{"formula": "Mg2AsP7", "sg": "P1, No. 1", "xc": "r²SCANh", "remark": "doubtful: it includes the strain energy of another functional's geometry", "energy relative to the composition-weighted average of MgP4 and MgAs4 in their P21/c forms [meV per atom]": 11.27}